According to r2SCAN, trigonal Ta3Fe8In in P3m1 has a mean Bader charge (Ta) of 0.88 e, a mean Bader charge (Fe) of -0.35 e and a mean Bader charge (In) of 0.13 e.